NaAcGeS4 [P21] was studied in r2SCAN, an upper bound, where its energy barrier for polarization reversal equals 6.1 meV per atom.
Ag2InS2Cl [Cmc21] was studied in r2SCAN+rVV10, an upper bound, where its energy barrier for polarization reversal equals 63.8 meV per atom.
Within r2SCAN, an upper bound, KTbGeS4 [P21] is found to have an energy barrier for polarization reversal of 11.8 meV per atom.